Calculated properties

Crystal; System; Method; Remark; Harmonic Gibbs free energy of adsorption at 10 Pa and 200 °C [eV]; Harmonic Gibbs free energy of adsorption at 10 Pa and 300 °C [eV]; Harmonic Gibbs free energy of adsorption at 10 Pa and 400 °C [eV]
AlH2(acac) adsorbed on Al/Cu-terminated θ-CuAl2(101); acac: acetylacetonate; rev-vdW-DF2; this method missed its lab check on binding energies; -0.03; 0.29; 0.61
adsorbed cyclo-C(CHCHO)CHCHCHCH on the (100) surface of rhodium; -; optB88-vdW//rev-vdW-DF2; the same calculation in rev-vdW-DF2 missed its lab check on binding energies; -3.18; -2.86; -2.54
AlCpCl2 adsorbed on Al-terminated NiAl(100); -; r2SCAN+rVV10//rev-vdW-DF2; "the same calculation in rev-vdW-DF2 missed its lab check on binding energies; an adsorbate's ring lies on the surface, and has nearly left its metal; some starts fell apart, so it may be short-lived"; -1.81; -1.50; -1.19